compound  case  method  remark  migration energy barrier to a distance of 10 Å, referenced to the lowest site [eV]
interstitial Li in amorphous TiSi2O6  charge state +1, averaged over cells  PBEsol on r2SCAN geometries  not checked against measurements; a learned potential made the glass  0.71